Calculated properties

At the DFT (r2SCAN) level, Hf on Al's site in zinc-blende AlAs (space group F-43m) (charge +1) shows a distance from Hf to As (the 4 nearest As) of 2.57 Å and a stretching force constant between Hf and As (the 4 nearest As) of 8.7 eV/Å².
At the hybrid DFT (HSE06) level, Hf on In's site in zinc-blende InAs (space group F-43m) (charge +1) shows a distance from Hf to As (the 4 nearest As) of 2.60 Å and a stretching force constant between Hf and As (the 4 nearest As) of 7.3 eV/Å².